| formula | space group | system | theory | remark | result | lab value |
|---|---|---|---|---|---|---|
| Pb2GeSn | P3m1, trigonal | - | DFT (r2SCAN) | - | volume 35 Å³/atom | - |
| Na2YBiTe3Se | Pm, monoclinic | (010)-plane biaxial strain: +1% | DFT-PBEsol | - | volume 30 Å³/atom | - |
| CaRhMnSi2 | I-4m2, tetragonal | - | optB88-vdW | - | density of states within about 0.2 eV of the Fermi level 0.633 states/eV per atom; spin polarisation near the Fermi level -42.76 %; largest spin moment on one atom 2.301 μB | - |
| MnNi5 | P2/m, monoclinic | - | DFT-PBEsol | - | magnetic moment 1.0 μB/atom | - |
| LuTi2Ga4 | I4/mmm, tetragonal | - | hybrid DFT (HSE06) | - | density of states within about 0.2 eV of the Fermi level 0.460 states/eV per atom | - |
| Rh2PdAuNi4Ge4 | I4mm, tetragonal | - | SCAN | doubtful: it includes the strain energy of another functional's geometry | formation energy -0.4 eV/atom | - |
| HfRhNiCu | Pmmm, orthorhombic | (001)-plane biaxial strain: +1.6% | DFT (LDA) | - | volume 13 Å³/atom | - |
| indium phosphide (InP) | P42/mnm, tetragonal | - | PET-OMAD-S (machine-learned potential) | - | shear modulus (Hill average) 20.98 GPa; Young's modulus (Hill average) 56.33 GPa; elastic constant C11 74.91 GPa; elastic constant C12 51.42 GPa; elastic constant C13 43.89 GPa; elastic constant C33 113.1 GPa | InP (F-43m): shear modulus = 34 GPa, Young's modulus = 86 GPa |
| rock-salt TaC | Fm-3m | -1.5% biaxial strain in the (110) plane | DFT-PBEsol | - | lowest optical phonon at the zone centre (negative if imaginary) 564.8 cm⁻¹ | - |
| LaCuO2 | P63/mmc, hexagonal | - | DFT-PBEsol | - | electron effective mass 0.86 m_e | - |
| MAX-phase Ti2CGe | - | (10-10)-plane biaxial strain: +1.5% | DFT (r2SCAN) | - | resistivity at 300 K 21 μΩ cm | unstrained Ti2CGe (211 MAX phase, P63/mmc): resistivity = 30 μΩ cm (300 K) |
| MoIn4 | Im-3m, cubic | - | HISS | - | lowest optical phonon at the zone centre (negative if imaginary) 39.98 cm⁻¹ | - |